First-principles data

formula  space group  case  functional  remark  result
ordered Ga0.75Al0.25P  P-43m  barium-for-gallium substitution (Ba_Ga), alloy with an ordered atomic arrangement  r²SCAN with HSE06 band edges  this method missed its lab check on levels  ZPL (e⁻ capture at q = 0) 1.20 eV; relaxation energy E_rel (electron capture, initial charge 0) 0.27 eV; mean phonon energy ħω for electron capture at q = 0 22 meV; classical CC-diagram barrier to nonradiative electron trapping by a defect of charge 0 0.78 eV; full width at half maximum of the emission band at 300 K for electron capture at charge 0 0.29 eV
normal spinel magnesium aluminium oxide  -  nickel in an interstitial position (Ni_i)  r²SCAN with HSE06 band edges  a lower state may be missing  ZPL position for hole capture by a center of charge +1 4.08 eV; reorganization energy for hole capture by the q = +1 defect 1.78 eV; average phonon energy ⟨ħω⟩ for hole trapping at a defect of charge +1 61 meV; Huang–Rhys factor S (lower bound, hole capture, q = +1) 29.0; classical barrier for nonradiative hole capture in charge state +1 0.74 eV; PL FWHM (300 K, hole capture, initial charge +1) 0.86 eV